Compound	Space group	System	Method	Site spin magnetisation (Voronoi-cell integration) [electrons]
diamond cubic Si	Fd-3m	Au_Si–C_Si complex, charge -1, spin 1, about C3v symmetry, nucleus: Si with 4 Si at 2.36 to 2.37 Å, 5.97 Å from the atom with the most spin, mean of 6 alike	r2SCAN on HSE06 geometries	0.035